First-principles data

| formula | case | theory | remark | result |
|---|---|---|---|---|
| α-quartz SiO2(10-10) (7.6 vicinal silanols nm⁻²) | band of the umbrella of CH3 bonded to Si (3 modes per cell) at the reacting site after the step O-H* + SiMe3(NMe2) → O-SiMe3* + HNMe2, simulation cell of 1.3 nm² | r2SCAN+rVV10 | not checked against measurements; the product may have lower forms | IIR per cell (E ⊥ surface) 18 km/mol |
| β-Si3N4(10-10) with 4.5 NH2 and 4.5 NH per nm² | band of the symmetric N-C stretch of CH3 bonded to N (3 modes per cell) at the reacting site after the step N-H* + Hf(NMe2)4 → N-Hf(NMe2)3* + HNMe2, 1.3 nm² cell | PBEsol | not checked against measurements; the product may have lower forms; rough, from few k-points | integrated IR absorption intensity per cell, summed over both in-plane polarisations 590 km/mol |
| otherwise H-covered Si(110) | band of the bend of SiH bonded to Ge and two Si (2 modes per cell) beside the reacting site before the step AsH3(g) → AsH2* + H* (at two bonded surface atoms (bare Ge and bare Ge)), 1.3 nm² cell | rev-vdW-DF2 | not checked against measurements | IIR per cell (E ⊥ surface) 2.0 km/mol |
| hydroxylated α-Al2O3(0001) surface with 15.3 bridging OH groups per nm² | band of the C-O stretch of CO bonded to Ru (the lower in wavenumber of 2 such; one mode per cell) at the reacting site after the step Ru(dmbd)(CO)3 → Ru(dmbd)(CO)2* + CO (dmbd = 2,3-dimethylbutadiene), simulation cell of 1.4 nm² | rev-vdW-DF2 | not checked against measurements; the product may have lower forms | IIR per cell (E ⊥ surface) 0.0 km/mol |